Calculated properties

PBE predicts that tetragonal YAu2Si2 (I4/mmm) has a mass density of 9.58 g cm⁻³, a signed distance to the hull of all other phases (positive above) of -15 meV/atom, an atomization energy per atom of 4.45 eV/atom and a N(EF) of 0.25 per eV per atom.